First-principles data

Calculations on interstitially incorporated Rh in amorphous HfSiO4 (net charge -1, Fermi energy at midgap, cell average over ground-state sites) with r2SCAN meta-GGA (remark: not checked against measurements; a learned potential made the glass) yield an insertion energy relative to bulk Rh of 3.10 eV and a solution energy relative to an isolated Rh atom of -2.31 eV.
With DD-PBE0 on r2SCAN geometries, we obtain for an extra Cu atom in amorphous HfO2 (charge +1, Fermi level at mid-gap, mean over cells' lowest sites) (remark: not checked against measurements; a learned potential made the glass; the glass settled further in some cells) a solution energy relative to an isolated Cu atom of -2.50 eV.
Calculations on an extra Ga atom in organosilicate glass (SiCOH) with one methyl group to three Si (net charge +2, Fermi energy at midgap, cell average over ground-state sites) with r2SCAN+rVV10 on r2SCAN geometries (remark: not checked against measurements; the glass is a bond-switching model) yield an insertion energy relative to bulk Ga of 4.44 eV and a solution energy relative to an isolated Ga atom of 1.41 eV.
With optB86b-vdW on r2SCAN geometries, we obtain for zinc on the silicon site (Zn_Si) in orthorhombic nickel silicide NiSi in Pnma (element-rich limits at μ_i = μ_i(pure element) or where a vacancy formation energy reaches zero, other compounds neglected) (remark: not checked against measurements) a Zn impurity formation energy in the Ni-rich limit, referenced to bulk Zn of -0.51 eV and a Zn impurity formation energy in the Si-rich limit, referenced to bulk Zn of 0.47 eV.
Calculations on cobalt on the tantalum site (Co_Ta) in trigonal tantalum carbide Ta2C in P-3m1 (element-rich limits at μ_i = μ_i(pure element) or where a vacancy formation energy reaches zero, other compounds neglected) with r2SCAN meta-GGA (remark: not checked against measurements) yield a Co impurity formation energy in the Ta-rich limit, referenced to bulk Co of 2.89 eV and a Co impurity formation energy in the C-rich limit, referenced to bulk Co of 1.79 eV.
With RPBE on rescaled r2SCAN geometries, we obtain for boron at an interstitial site (B_i) in hexagonal Ti in P6_3/mmc (most favorable site, B 6-fold coordinated to Ti, μ_B referenced to B2H6 consumed and H2 formed) (remark: the same calculation in r2SCAN missed its lab check on heats of solution) an E_sol (no ZPE) of -0.19 eV and a zero-point-corrected dissolution energy (zero-point term from r²SCAN) of -0.51 eV.
With r2SCAN on r2SCAN+rVV10 geometries, we obtain for one CO molecule in non-crystalline SiO2 (guest in the most stable position of one cell, its centre 3.26 Å from the nearest atom of the empty glass, nearest guest–host pair C–O at 3.16 Å) (remark: not checked against measurements; a learned potential made the glass) an incorporation energy E_inc (free-gas reference, negative means bound) of -0.10 eV.
Calculations on an additional Zn atom in organosilicate glass (SiCOH) with a 25% fraction of CH2 bridging groups (net charge 0, mean of per-cell minimum-energy sites) with PBEsol on r2SCAN geometries (remark: not checked against measurements; the glass is a bond-switching model) yield an insertion energy relative to bulk Zn of 1.41 eV and a solution energy relative to an isolated Zn atom of -0.17 eV.
With RPBE on r2SCAN geometries, we obtain for interstitially incorporated Sn in amorphous Ti42Si8N50 (starting positions at the largest voids, after relaxation, mean over sites) (remark: not checked against measurements; a learned potential made the glass; the glass settled further at some sites) an insertion energy relative to bulk Sn of 1.08 eV.
With PBEsol on rescaled r2SCAN geometries, we obtain for H trapped at a vacancy of Si in IrSi in Pnma (H next to 2 Ir, including the vacancy's formation, H taken from H2 gas, removed Si referred to the pure element) (remark: not checked against measurements) an E_sol (no ZPE) of 2.92 eV and a zero-point-corrected dissolution energy (zero-point term from r²SCAN) of 2.99 eV.
Calculations on interstitially incorporated Ag in amorphous Ta75Si25 (starting positions at the largest voids, after relaxation, mean over sites) with RPBE on r2SCAN geometries (remark: not checked against measurements; a learned potential made the glass) yield an insertion energy relative to bulk Ag of 2.28 eV.
With r2SCAN meta-GGA, we obtain for fluorine at an interstitial site (F_i) in cubic AuAl2 intermetallic in Fm-3m (most favorable site, F 2-fold coordinated to Al, μ_F referenced to HF consumed and H2 formed) (remark: not checked against measurements) an E_sol (no ZPE) of 0.83 eV and a ZPE-corrected solution energy of 0.77 eV.
Calculations on silver on the silicon site (Ag_Si) in cubic cobalt silicide CoSi2 in Fm-3m (element-rich limits at μ_i = μ_i(pure element) or where a vacancy formation energy reaches zero, other compounds neglected) with optB86b-vdW on r2SCAN geometries (remark: not checked against measurements) yield an Ag impurity formation energy in the Co-rich limit, referenced to bulk Ag of 1.80 eV and an Ag impurity formation energy in the Si-rich limit, referenced to bulk Ag of 2.47 eV.
Calculations on interstitially incorporated Ru in amorphous Si3N4 (net charge +4, Fermi energy at midgap, cell average over ground-state sites) with PBEsol on r2SCAN geometries (remark: not checked against measurements; a learned potential made the glass; charge or spin leaves the guest in some cells; the guest binds to a flaw of the glass in some cells; an electronic state is unsure) yield an insertion energy relative to bulk Ru of 7.90 eV and a solution energy relative to an isolated Ru atom of 0.13 eV.
With PBEsol on rescaled r2SCAN geometries, we obtain for C trapped at a vacancy of Zr in ZrN in Fm-3m (C next to 1 N, host N displaced off the lattice sites, including the vacancy's formation, C taken from CH4 with release of H2, removed Zr referred to the pure element) (remark: not checked against measurements) an E_sol (no ZPE) of 7.85 eV and a zero-point-corrected dissolution energy (zero-point term from r²SCAN) of 7.35 eV.
With PBEsol on r2SCAN geometries, we obtain for aluminum on the nitrogen site (Al_N) in cubic tungsten nitride WN in Pm-3m (remark: not checked against measurements) a solution energy of Al relative to bulk Al and N2 of 1.34 eV.